DFT results

When the surface reaction MoO2Cl2_ad → MoOCl2_ad + O_ad on Si-terminated MoSi2(112) (tetragonal phase) in the presence of 7.3 coadsorbed H per nm² (lateral cell area: 1.24 nm²) is calculated with harmonic transition-state theory on optB88-vdW//rev-vdW-DF2 (remark: the same calculation in rev-vdW-DF2 missed its lab check on clean surfaces' barriers; the surface itself rearranges; the layer rearranges into a higher form than its reference, and a lower one may exist; may be too fast, as any rise to the separated fragments isn't counted), the common logarithm of the reaction probability per surface collision from the gas phase at 300 °C, layer blocking not included is 0.0.
We ran LDA on r2SCAN+rVV10 geometries on an antipolar o-ZrO2 (211) film (Pbca, freestanding, 5 cation layers thick) (indices based on a 10.1 × 5.3 × 5.1 Å unit cell, +3% in-plane biaxial strain, no adsorbates) (remark: not checked against measurements; it may have no barrier to the lower form; only metastable) and found that its surface energy γ (mean of both faces, relative to the equally strained crystal) is 1.4 J/m², its total energy referenced to the zero-strain bulk monoclinic phase (space group P21/c) is 551.3 meV per cation and its magnitude of the vacuum potential step across the slab is 0.00 eV.